DFT results

Q: What does PET-MAD-S 1.6 (machine-learned potential) give for Mo2Al (space group Fmmm)?
A: The lowest q = 0 optical phonon frequency ν_opt (minus sign if imaginary) is 91.37 cm^-1.

Q: What does DFT-HSE06 give for ordered WSi0.5Ge0.5 (space group P2/m)?
A: The lowest q = 0 optical phonon frequency ν_opt (minus sign if imaginary) is -123.4 cm^-1.

Q: What does SevenNet-l3i5 (machine-learned potential) give for WTa5 (space group P-3m1)?
A: The lowest q = 0 optical phonon frequency ν_opt (minus sign if imaginary) is 80.15 cm^-1.

Q: What does DFT-HSE06 give for AlCo2Ge (space group P4/mmm) (lattice fixed to that of Co2AlSi)?
A: The lowest q = 0 optical phonon frequency ν_opt (minus sign if imaginary) is 195.1 cm^-1.

Task: estimate the WC result for NaLiSrBr4 (space group Cm).
Answer: lowest q = 0 optical phonon frequency ν_opt (minus sign if imaginary) 35.96 cm^-1

Q: What does SevenNet-l3i5 (machine-learned potential) give for CdPbBaO2Cl2 (space group Cm)?
A: The lowest q = 0 optical phonon frequency ν_opt (minus sign if imaginary) is 47.26 cm^-1.

Task: estimate the DFT-HSE06 result for HfZrMoRh (space group P4mm).
Answer: lowest q = 0 optical phonon frequency ν_opt (minus sign if imaginary) 88.31 cm^-1

Q: What does DFT-HSE06 give for Bi2Ca2Ba (space group P-3m1)?
A: The lowest q = 0 optical phonon frequency ν_opt (minus sign if imaginary) is 55.56 cm^-1.

Task: estimate the MACE-MPA-0 (machine-learned potential) result for RuCrZrTi (space group P4mm).
Answer: lowest q = 0 optical phonon frequency ν_opt (minus sign if imaginary) 92.23 cm^-1

Q: What does DFT-r2SCAN give for SnAuPd4 (space group C2/m) (+1.5% strain along the [001] axis, no transverse cell relaxation)?
A: The lowest q = 0 optical phonon frequency ν_opt (minus sign if imaginary) is 90.02 cm^-1.

Task: estimate the DFT-r2SCAN result for VNa2KO4 (space group I-42m) (at p = 2.5 GPa).
Answer: lowest q = 0 optical phonon frequency ν_opt (minus sign if imaginary) 146.4 cm^-1

Q: What does PET-OMat-S (machine-learned potential) give for LaAgNiZn (space group R3m)?
A: The lowest q = 0 optical phonon frequency ν_opt (minus sign if imaginary) is 90.90 cm^-1.